| crystal | symmetry | case | functional | remark | CBM depth below vacuum [eV] | measured |
|---|---|---|---|---|---|---|
| Zn4O3S | I-42m | (110) surface, ending in Zn2OS over Zn, from the bulk band edges | r²SCAN | - | 5.32 | - |
| pyrite-type GeN2 | - | (110) face, N termination above Ge2N2, from the bulk band edges | r²SCAN | - | 3.05 | - |
| Na2O2·8H2O | C2/c | (001) face, OH (out of O2H3) termination above O2H3, from the bulk band edges | r2SCAN+rVV10 | - | 0.70 | - |
| DyNiBi | F-43m | (110) surface, ending in DyNiBi over DyNiBi, from the bulk band edges | r²SCAN | 4f levels left out | 3.33 | - |
| CsUVO6 | P21/c | (100) surface, ending in Cs over O, from the bulk band edges | HSE | - | 1.65 | - |
| Sc2TiO5 | Cmc21 | (100) surface, ending in Sc2TiO5 over Sc2TiO5, from the bulk band edges | HSE | - | 2.17 | - |
| Mn2GeS4 | Pnma | (010) face, S termination above Mn, from the bulk band edges | HSE | - | 4.08 | - |
| PbSe2 (lead diselenide) | C2/m | (110) face, Se termination above Pb, from the bulk band edges | HSE | - | 4.45 | - |
| Bi2O2(SO4) | C2/c | (001) surface, ending in Bi over O, from the bulk band edges | HSE | - | 2.40 | - |
| Gd2MoO6 | C2/c | (100) surface, ending in O over O and Gd, from the bulk band edges | r²SCAN | - | 3.66 | - |
| Bi2O2S (bismuth oxysulfide) | Pnnm | (110) face, Bi termination above O, from the bulk band edges | r²SCAN | - | 3.50 | - |
| In2SiS3 | P-1 | (01-1) face, In termination above InS, from the bulk band edges | HSE | - | 3.11 | - |
| In3(PO4)2 | I-43d | (100) face, 0.5 In (out of 3 In) termination above a half layer of O, P, 2 O, 2.5 In (out of 3 In) and 2 O, from the bulk band edges | r²SCAN | - | 2.91 | - |
| tausonite (strontium titanate) | - | (100) face, SrO termination above TiO2, from the bulk band edges | r²SCAN | - | 1.41 | SrTiO3 (Pm-3m): electron affinity 3.9 eV |
| Ca3BN3 | P4/mmm | (110) surface, ending in Ca3BN3 over Ca3BN3, from the bulk band edges | r²SCAN | - | 1.68 | - |
| K2PtTe2 | Immm | (001) face, K termination above PtTe2, from the bulk band edges | HSE | - | 1.21 | - |
| Gd2Cu(SO4)2(TeO3)2 | P-1 | (001) face, Gd termination above O, from the bulk band edges | r²SCAN | - | 4.79 | - |
| MnTi2O4 | I41/a | (001) surface, ending in 2 O over 2 Ti, from the bulk band edges | r2SCAN+U | - | 3.09 | - |
| RhAsS | Pca2_1 | (010) face, S termination above Rh, from the bulk band edges | r²SCAN | - | 4.50 | - |
| Hf2NiRuSb2 | I-42d | (001) surface, ending in Ru (out of NiRu) over Hf2Sb2, from the bulk band edges | r²SCAN | - | 3.39 | - |
| MgBeTe2 | I-42d | (101) face, a half layer of Te termination above Be, from the bulk band edges | HSE | - | 3.75 | - |
| HfVF6 | C2/m | (11-1) face, a half layer of F termination above F, HfVF2, F, 2 F and F, from the bulk band edges | HSE | - | 1.97 | - |
| Ce2O2Te (cerium oxytelluride) | I4/mmm | (001) face, a half layer of Te termination above Ce, from the bulk band edges | r²SCAN | - | 4.44 | - |
| pyrochlore Mn2Sc2O7 | - | (110) face, a half layer of O termination above a half layer of MnSc, a half layer of O and MnScO3, from the bulk band edges | HSE | - | 4.61 | - |
| LiTaF6 (lithium hexafluorotantalate) | R-3 | (10-14) face, a half layer of F termination above a half layer of F and LiTaF2, from the bulk band edges | r²SCAN | - | 3.79 | - |
| Cu4TiS4 | I-42m | (102) face, Cu4TiS4 termination above Cu4TiS4, from the bulk band edges | HSE | - | 3.31 | - |
| Ti3Sn7O20 | Cmmm | (010) face, 5 O termination above Ti3Sn7O10, from the bulk band edges | r²SCAN | - | 5.41 | - |
| BaSrZnAs2 | Cmc2_1 | (010) face, Ba termination above As, from the bulk band edges | r2SCAN+rVV10 | - | 1.71 | - |
| clinopyroxene MgGeO3 | C2/c | (001) surface, ending in O over 2 O, from the bulk band edges | HSE | - | 3.69 | - |
| WMo2O6 | P42/mnm | (001) surface, ending in Mo over 2 O, from the bulk band edges | r2SCAN+U | - | 2.17 | - |
| BaLa2O4 | Pnma | (001) face, O termination above O and Ba, from the bulk band edges | r²SCAN | - | 1.19 | - |
| SrCaMo2O8 | I-4m2 | (101) surface, ending in Sr over 2 O, from the bulk band edges | r²SCAN | - | 1.84 | - |